Calculated properties

Within r2SCAN ΔSCF on r2SCAN+rVV10 geometries, a surface Hf atom (bonded to 6 O, and to F of the adsorbate; 1.0 Å below the adsorbate-free surface's top heavy atom) beside reacted SiF4 (split into F3Si (on Hf and O) and F (on Hf)) on HfO2(001) (monoclinic, clean surface) (adsorption density 0.95 nm⁻²) (remark: its lab check passed, but had no case like this; the surface is metastable, as it has a lower form; other products may be lower; less sure for a transition metal in a compound) is found to have a hafnium 4f7/2 core-electron binding energy shift (ΔCEBE) from the same level in the substrate of -0.02 eV, an initial-state component of the Hf 4f7/2 binding energy shift with respect to the substrate line of -0.18 eV and a final-state contribution to the Hf 4f7/2 core-level shift relative to the substrate peak of 0.16 eV.